## Ir(111), with a quarter layer of O in fcc hollows (2×2), Ir atom (bonded to 9 C) of intact adsorbed (1,5-cyclooctadiene)(ethylcyclopentadienyl)iridium, coverage 0.98 per nm²
r²SCAN ΔSCF on r²SCAN+rVV10 geometries results
remark: not checked against measurements; less sure for a transition metal in a compound
core-level Ir 4f7/2 binding-energy shift (relative to Ir bonded to 9 C in gaseous Ir(EtCp)(cod), after adding the adsorbate-free surface's work function): 0.76 eV
initial-state part of the Ir 4f7/2 shift (relative to Ir bonded to 9 C in gaseous Ir(EtCp)(cod), after adding the adsorbate-free surface's work function): 2.32 eV
final-state (screening) part of the Ir 4f7/2 shift (relative to Ir bonded to 9 C in gaseous Ir(EtCp)(cod), after adding the adsorbate-free surface's work function): -1.56 eV